Q: What does r2SCAN with HSE06 band edges give for O-site N (NO) in lanthanum oxytelluride [I4/mmm] (growth conditions giving the lowest defect formation energy)?
A: The formation energy in the 0 charge state with the Fermi level at the valence band maximum is 1.35 eV and the formation energy in the -1 charge state with the Fermi level at the valence band maximum is 1.37 eV.

Q: What does DFT (r2SCAN) give for LuCoH3 [Cmcm]?
A: The lowest magnon propagation speed is 9.1 km/s.

Task: estimate the DFT (r2SCAN) result for RhIn5 [Pmma].
Answer: energy above the ground-state hull 21 meV/atom

Task: estimate the r2SCAN+rVV10 result for Mg2P2Se6 [C2/m].
Answer: 1D u_rms(Mg) at 298 K 0.123 Å, 1D u_rms(P) at 298 K 0.096 Å and 1D u_rms(Se) at 298 K 0.110 Å